{"compound": "TaW5", "space_group": "P-1", "method": "r2SCAN meta-GGA", "a [Å]": 3.182, "b [Å]": 5.288, "cell length c [Å]": 6.382, "density [g/cm3]": 18.81, "average nearest-neighbor distance [Å]": 2.743, "average distance between Ta and its 8 nearest neighbours [Å]": 2.779}